Task: estimate the HSE result for a Ge_W center (site 2 of 2) in monoclinic WO3 in P2_1/c (1 out of 8) (remark: doubtful).
Answer: energy of substitution 6.81 eV